Crystal & Space group & System & Method & Result \\
\hline
Y2Hf3Zn2 & R3m & - & DFT (r2SCAN) & unit-cell edge length a 4.958 Å; lattice parameter c 22.07 Å \\
Zr2NbSe6 & - & Te_Se (next to 1 Nb and 2 Zr) in a sheet, 1 of 18 replaced & DFT (r2SCAN) & unit-cell edge length a 3.711 Å; lattice parameter b 19.34 Å; thickness excluding van der Waals radii 3.515 Å; average distance from the dopant site to its 3 nearest neighbors 2.882 Å; per-atom area change ΔA/A0 0.622 % \\
Pb4CdSe2Te3 & Cm & P_Se (next to 3 Cd and 3 Pb), 1 of 6 replaced & DFT-PBEsol & unit-cell edge length a 7.581 Å; lattice parameter b 4.364 Å; lattice parameter c 18.09 Å; average distance from the dopant site to its 6 nearest neighbors 2.843 Å; relative change in mean atomic volume -1.205 % \\
NbW4AlN6 & P3m1 & - & DFT-PBEsol & unit-cell edge length a 2.965 Å; lattice parameter c 18.27 Å \\